Computed values

According to PET-OMat-S (machine-learned potential), Au4GaSb (R3, no. 146) has a volume of 20.2 Å³ per atom. At the r2SCAN meta-GGA level, ordered Ta0.5Nb0.5P (Imm2, no. 44) (Imm2-ordered, unlike-pair fraction 50%) shows a volume of 15.8 Å³ per atom. At the AM05 level, cubic caesium lithium molybdate shows a volume of 21.4 Å³ per atom. According to WC, PbSnSSe (R3m, no. 160) has a volume of 33.3 Å³ per atom.